Calculated properties

Sr2Mg5Ga3 [Amm2, no. 38] / HSE06 / energy of formation -0.2 eV/atom
ScAsO4 [I41/a] / PBEsol (remark: without LO-TO splitting) / top optical phonon 786 cm-1
Cu2InAlSe4 [I-4, no. 82], (001) biaxial strain, ε = +0.75% / DD-PBE0 / calculated band gap 1.1 eV
AgBS2 [C2/c, no. 15] / r²SCAN+D3(BJ) (remark: doubtful: it relaxed to a cell whose proportions differ from the given one's by over 8%) / energy of formation -0.4 eV/atom